Calculated properties

Formula; Space group; Case; Functional; Mean nearest-neighbor separation [Å]; Average of the 8 shortest interatomic distances from the Pd site [Å]
PdCoSi4; R-3m; lattice fixed to that of CoNiSi4; GGA-PBE; 2.266; 2.396